DFT results

DFT-PBEsol predicts that ordered BaIn₂.₅AlGa₀.₅ (space group P4̄m2, No. 115) has a ΔEf of -0.4 eV/atom. r²SCAN+D3(BJ) predicts that an atomically thin sheet of ordered W₀.₅Mo₀.₅S₁.₅Se₀.₅ (space group Pmn2₁, No. 31) (2 monolayers) has an electron band mass of 0.40 m_e. HSE06+D3(BJ) predicts that SnTiHf₂Te₂S₆ (space group Pm, No. 6) has a calculated band-gap energy of 0.0 eV. DFT-r2SCAN predicts that a neutral Ti vacancy (site 1 of 2) in SrCaTi2N4 (space group P4mm) (32-atom cell) (remark: doubtful: the moment doesn't fit the electron count, so bands are partly filled on this k-mesh) has a total magnetic moment per cell of 3.852 μ_B and a highest spin moment of any atom of 0.717 μ_B.